Computed values

Crystal, Space group, System, Method, Remark, Mean Fermi velocity [×10⁵ m/s]
TiPdGe, "Pnma, no. 62", "DFT-r2SCAN optimised structure, b_0 < a_0 < c_0", r2SCAN meta-GGA, "its Fermi surface is small, so slight doping could change this greatly", 2.19
D022 NbPd3, "I4/mmm, no. 139", r²SCAN geometry, DFT (PBEsol), -, 5.29
BaPtSi3, I4mm, r2SCAN structure, LAK, -, 7.39
Zr7As4, C2/m, "r2SCAN structure, axes b < c < a", DFT (PBEsol), -, 2.31
Ba2Mg3Si4, C2/m, "r2SCAN structure, axes b < a < c", DFT (PBEsol), -, 3.57
ScPtGe, Pnma, "r2SCAN structure, axes b < a < c", r2SCAN meta-GGA, -, 5.68
CaIrSn2, "Cmcm, no. 63", "r²SCAN geometry, a < c < b setting", HSE06 hybrid DFT, -, 7.56
Lu2ReC2, "Pnma, no. 62", "DFT-r2SCAN optimised structure, b_0 < a_0 < c_0", r2SCAN meta-GGA, -, 4.16
KAu4In6, "P-6m2, no. 187", r²SCAN geometry, r2SCAN+SOC, -, 8.95
ZrAs, Fm-3m, r2SCAN structure, r2SCAN meta-GGA, the lattice has imaginary phonons at 295 K in one or more functionals, 7.88
CaPtIn2, "Cmcm, no. 63", "r²SCAN geometry, a < c < b setting", r2SCAN meta-GGA, -, 7.64
CaAuIn, "Pnma, no. 62", "DFT-r2SCAN optimised structure, b_0 < a_0 < c_0", r2SCAN meta-GGA, -, 6.46
Mg2Tl, P-62m, r2SCAN structure, HSE06 hybrid DFT, -, 10.3
HfRhSn, "P-62m, no. 189", r²SCAN geometry, HSE06 hybrid DFT, -, 6.03
CaAu2Si2, I4/mmm, r2SCAN structure, HSE06 hybrid DFT, -, 11.0
Ti2Ga3, "P4/m, no. 83", r²SCAN geometry, HSE06 hybrid DFT, -, 5.40
Rh6Sn4B, P63/mmc, r2SCAN structure, LAK, -, 4.74
Hf2Ni, "I4/mcm, no. 140", r²SCAN geometry, HSE06 hybrid DFT, -, 3.10
Rh3Pb2S2, "R-3m, no. 166", r²SCAN geometry, r2SCAN meta-GGA, -, 3.58
CaCu5, "P6/mmm, no. 191", r²SCAN geometry, HSE06 hybrid DFT, -, 10.7
TaNiP, Pnma, "r2SCAN structure, axes b < a < c", DFT (PBEsol), -, 4.32
La3Ta2N6, "I4/mmm, no. 139", r²SCAN geometry, LAK, -, 6.22
platinum cobaltate delafossite, -, r²SCAN geometry, HSE06 hybrid DFT, -, 14.1
Ti3Rh2In3, "P-62m, no. 189", r²SCAN geometry, r2SCAN meta-GGA, -, 3.36